DFT (PBEsol) predicts that perfect-lattice fcc Cu (uniaxial tensile strain perpendicular to (410) at 0 K, no Poisson contraction or shear, minimal cell precluding slip, positive in tension) has a stress along the loading direction at 33.75% strain of 26.0 GPa, a stress along the loading direction at 34.5% strain of 26.0 GPa, a stress along the loading direction at 36% strain of 25.9 GPa, a stress along the loading direction at 39% strain of 25.6 GPa and a stress along the loading direction at 42% strain of 25.2 GPa.